Simulation summary

* ordered Ge$_{0.5}$Si$_{5.5}$C in R3m: DFT (PBE) (remark: doubtful: it includes the strain energy of another functional's geometry) ΔH$_{f}$ 0.3 eV/atom
* Cs2BaTiS4 in P-3m1: DFT (PBE) average volume per atom 30 Å³ per atom
* ScSbSe2Te in R3m, +0.8% biaxial strain in the (0001) plane: PBE+D3(BJ) E$_{strain}$ 0.843 meV per atom, direction-averaged in-plane stress σ$_{ip}$ (positive for tension) 0.714 GPa
* D022 NbAl3 in I4/mmm: DFT (PBE) average volume per atom 16 Å³ per atom
* CuFeZr2O6 in R3: hybrid DFT (HSE06) largest atomic spin magnetic moment 4.077 Bohr magnetons
* InGaAs2 in P3m1: PBEsol0 computed energy gap 0.0 eV [lab value: Ga0.5In0.5As (alloy, F-43m): band gap = 0.72 eV (polycrystal, 300 K, direct, n = 5e16 to 2.5e18 cm-3, photoconductivity)]
* Fe3Al3S4O4 in R3m: DFT (PBE) average volume per atom 13 Å³ per atom
* zinc-blende GaAs in F-43m, +1% uniaxial strain along [111]: DFT (PBEsol) wavenumber of the lowest-lying optical phonon at the Brillouin zone centre (negative if imaginary) 258.9 1/cm
* Ni3Pt in Fm-3m: DFT (LDA) mean density of states in a window of roughly ±0.2 eV centred on E$_{F}$ 1.654 states/eV per atom, average v$_{F}$ 2.436 10⁵ m/s, largest atomic spin magnetic moment 0.000 Bohr magnetons
* wurtzite InN in P6$_{3}$mc, biaxial ε$_{∥}$ = -3%, (10$\bar{1}$0) plane: MS2 computed energy gap 0.0 eV [lab value: unstrained InN (P63mc): band gap = 0.7 eV (approximate)]
* TaCrC2 in R-3m: DFT (PBEsol) B$_{0}$ 293 GPa
* Ta$_{2}$Sc$_{5}$LuO$_{14}$ in C2: PET-MAD-S 1.6+D3(BJ) (machine-learned potential) average volume per atom 12 Å³ per atom